DFT results

* m-ZrO2 (001) slab in vacuum (P21/c, 6 cation layers), 2×1 cell, bare, doped with 1 Al for Zr and 1 F for O per 54 Å² cell, dopants in the middle layers: PBEsol on r²SCAN+rVV10 geometries (remark: not checked against measurements) Al solution energy with corundum Al2O3 and HF as sources and monoclinic ZrO2 and H2O as sinks 0.284 eV per Al, size of the change in the vacuum-level discontinuity caused by doping 0.10 eV
* slab model of the orthorhombic Pca21 HfO2 (010) surface (free-standing, 6 cation layers), polar axis c, 2×1 cell, bare, doped with 1 Al for Hf and 1 interstitial H per 53 Å² cell, dopants in the middle layers: PBEsol on r²SCAN+rVV10 geometries (remark: not checked against measurements) energy to incorporate Al from α-Al₂O₃ and H2O while expelling monoclinic HfO2 0.297 eV per Al
* suspended 6-cation-layer-thick TiO2 membrane cut parallel to the (101) plane of anatase (I41/amd), 2×1 cell, bare, doped with 2 Al for Ti and 1 O vacancy per 39 Å² cell, dopants in the second cation layer: r²SCAN+rVV10 (remark: not checked against measurements) solution energy (taking up corundum and giving off rutile TiO2) 0.847 eV per Al, vacuum-level offset of the doped film minus that of the undoped film (dopant-side face relative to the opposite face) 0.13 eV